[optPBE-vdW] Cd₅Pb₃S₆Te₂ (Cm): theoretical widest gap near the Fermi level = 0.947 eV, theoretical gap between filled and empty levels = 0.947 eV
[r2SCAN] (11-20) ordered Mg₂IrGe₀.₅Si₀.₅ surface (P-6m2), film thickness 8.4 Å: density of states within about 0.2 eV of the Fermi level = 0.347 states/eV per atom
[PET-MAD-S 1.6 (machine-learned potential)] Zn₂Ag₂LaSr₃ (Cm): shear modulus (Hill average) = 15.16 GPa, Young's modulus (Hill average) = 39.50 GPa, highest zone-centre vibration of the computed cell = 138.4 cm⁻¹, energy of mixing from Sr2AgZn and La2AgZn in the Amm2 structure = 10.87 meV/atom, Poisson's ratio (Hill average) = 0.303, longitudinal speed of sound in a polycrystal = 3.219 km/s
[MS-B86bl] Co5Pd2Ni (R3m), Cu substituting for Co (site 4 of 5), 20% Cu: density of states within about 0.4 eV of the Fermi level = 0.884 states/eV per atom, spin polarisation near the Fermi level = -63.00 %, net spin moment of the cell = 8.463 μB, largest spin moment on one atom = 1.943 μB
[PBEsol+D3] (010) InHg₂CuSe₄ surface (Cm), film thickness 4.2 Å: electron affinity = 3.70 eV
[r2SCAN] GaInAsSb (P2/m): theoretical band gap = 0.00 eV
[r2SCAN] (110) InAg₄Sc₅ surface (P4/mmm), film thickness 4.8 Å: work function = 3.70 eV
[r2SCAN+SOC] fluorite-type PtSn2 (Fm-3m), Al substituting for Sn, 1 in 16: density of states within about 0.4 eV of the Fermi level = 0.305 states/eV per atom
[r2SCAN] In₅Ag₄, slab model of the (100) surface, approximately 10 Å thick: work function = 4.09 eV
[r2SCAN] Ti2Al2Hf2C5 (R-3m), neutral Hf vacancy, 33-atom cell: mean outward shift of the defect site's first shell of neighbours = 0.164 Å, largest shift of a host atom = 0.205 Å
[r2SCAN] Ag₆AsPO₈ (R3): reflectance at 589 nm = 14.22 %, refractive index at 589 nm = 2.198, extinction coefficient at 589 nm = 0.147, refractive index at 193 nm = 1.949, extinction coefficient at 193 nm = 0.973
[r2SCAN] AuPd₄Pt₃ (C2/m), neutral Pt vacancy (VPt) (next to 8 Pd and 4 Pt), supercell size: 32 atoms: density of states within about 0.4 eV of the Fermi level = 1.417 states/eV per atom
[r2SCAN+rVV10] SrCF (C2/m): electron effective mass = 0.85 m_e
[r2SCAN] Zn₂Cu₂PdTi₂ (R-3m): formation energy = -0.25 eV/atom
[PET-OMAD-S (machine-learned potential)] Al₂Ag₄Mg (R-3m), In substitutional on Mg (InMg), 1/4 substitution: substitution energy = 0.85 eV
[PBEsol] Ga₂Si₂O₇ (C2/m): volume = 10.4 Å³/atom